Calculated properties

r2SCAN gives the (1 1 0) face of Cd1 Se4 Sn3 (space group P4/mmm) (5.9 Å film) an EA of 3.7 eV. SCAN+rVV10 gives the (112̄0) face of Cd1 Pb3 S2 Se2 (space group R3̄m) (4.2 Å film) an EA of 3.2 eV. PBEsol predicts that the (010) surface of Cu2SiSe3 (space group Cc) (17.4 Å film) has an EA of 4.8 eV. MS-PBEl predicts that the (1 1 0) face of Cl6 Cs2 Fe1 Li1 (space group Fm3̄m) (14.1 Å film) (remark: not the ground state) has an EA of 5.4 eV. LDA predicts that a 2D form of Bi2 S1 Sb4 Te8 (space group Cm) (2 layers) has an EA of 4.8 eV. PBEsol gives the (110) surface of RbKCdO2 (space group I4mm) (5.6 Å film) an EA of 1.9 eV. PBEsol predicts that the (1 1 0) face of O6 Sn1 Ta2 (space group C2/m) (7.1 Å film) has an EA of 3.1 eV. LDA gives the (010) surface of Mg2Cd2S3Se (space group Cm) (10.3 Å film) an EA of 4.1 eV. r2SCAN+D3(BJ) predicts that a 2D form of Ga1 In1 Se1 Te1 (space group P3m1) (2 layers) (remark: doubtful) has an EA of 4.9 eV. optB86b-vdW gives the (1 0 0) face of Ca2 O4 Pt1 (space group Pbam) (14.3 Å film) an EA of 4.1 eV. TASK predicts that the (112̄0) face of Hg2 S1 Te2 Zn1 (space group P3m1) (4.4 Å film) has an EA of 3.2 eV. PBEsol+D3(BJ) gives the (001) surface of CdGeO3 (space group C2/c) (5.3 Å film) an EA of 4.7 eV. HSE06 predicts that a 2D form of Cr1 Cu2 S4 has an EA of 4.7 eV. r2SCAN gives the (0 1 0) face of Ba1 F8 Sn2 V1 (space group P1̄) (5.5 Å film) an EA of 2.2 eV. r2SCAN predicts that the (010) surface of MgHg4SeTe4 (space group Imm2) (9.1 Å film) has an EA of 4.4 eV. HSE06 predicts that a 2D form of Ca2 I6 Mn1 (space group R3̄) (2 layers) has an EA of 2.8 eV. LDA gives the (100) surface of PbSn4S5 (space group I4) (9.1 Å film) an EA of 3.8 eV. MS-B86bl predicts that the (112̄0) face of Pb1 Se2 Sn2 Te1 (space group P3m1) (8.6 Å film) has an EA of 3.5 eV. v2-sregTM gives the (1 0 1) face of Ba1 Cl4 Pb1 (space group P4/mmm) (12.2 Å film) an EA of 3.7 eV. HSE06 predicts that the (0 1 0) face of Ag2 Ge1 Hg1 S1 Se3 (space group Cm) (16.6 Å film) has an EA of 5.0 eV. mBEEF gives the (112̄0) face of ordered Sc₀.₅Al₀.₅N (space group P3m1) (8.3 Å film) an EA of 2.1 eV. HSE06 predicts that the (1 0 0) face of Ba1 Ca1 Ge1 (space group Pnma) (4.2 Å film) has an EA of 1.9 eV. r2SCAN+D3(BJ) predicts that a sheet of HfZr3Se8 (space group R-3m) (1 layer) has an EA of 5.1 eV. r2SCAN predicts that the (1 0 0) face of F5 K1 Na1 Nb1 O1 (space group P4/nmm) (11.9 Å film) has an EA of 3.7 eV.